Simulation summary

N_O near the a-HfO$_2$/a-InGa$_3$Zn$_2$O$_8$ interface, 1.5 Å into the amorphous InGa3Zn2O8 from interface 1, at a site bonded to 2 Ga + 1 Hf, Fermi level at the VBM of amorphous InGa3Zn2O8, against N2 molecules and O2 molecules by r²SCAN (remark: one site in one model; a nearby site is lower; a lower state of another sort isn't counted; includes a wider rearrangement of the stack; not converged with the cell's size; an unsure charge correction; not checked against measurements) => formation energy (q = +3) -0.83 eV
clean Si(111) 2×2 adatom reconstruction, band of the rock of AsH2 bonded to Si (one mode per cell) at the reacting site after the step AsH3(g) → AsH2* + H* (at an adatom and the nearest rest atom (bare Si and bare Si)), 1.5 nm² supercell by rev-vdW-DF2 (remark: not checked against measurements; the product may have lower forms) => infrared band strength per cell for out-of-plane polarisation 0.0 km/mol
hydroxylated (-111) face of monoclinic-phase ZrO$_2$ bearing 4.5 bridging OH groups per square nanometer, C atom (bonded to O and Ru; one of 2 alike) of intact adsorbed RuCpEt(CO)2, adsorbed at an areal density of 0.75/nm² by r²SCAN ΔSCF on r²SCAN+rVV10 geometries (remark: its lab check passed, but had no case like this) => C 1s binding energy (referenced to the vacuum level of the adsorbate-free surface, calibrated to one measured line) 292.41 eV
single interstitial Ga atom in a-TiB$_2$, initial guess: largest voids, structure relaxed, mean across sites by PBEsol on r²SCAN geometries (remark: not checked against measurements; a learned potential made the glass; the glass settled further at some sites; an estimate, as the glass settled further at some sites) => dissolution energy relative to bulk Ga 0.47 eV